Simulation summary

Within HSE06-D3(BJ)//r²SCAN+rVV10, the etch step (*Ge)GeH2F + H2O(g) → *GeH + GeH2F(OH)(g) (H2O breaking the last Ge-Ge back bond) on H-Ge(111) surface with each top Ge atom singly terminated (simulation box with 1.25 nm² in-plane area) (remark: r2SCAN+rVV10 missed its lab check on barriers) is found to have a forward barrier from the adsorbed state of 1.61 eV, a TS energy relative to isolated reactants of 1.32 eV, a reverse barrier from the adsorbed products of 1.14 eV and a ΔE$_{overall}$ (maximum of later-state minus earlier-state energy, incl. desorption) of 1.61 eV.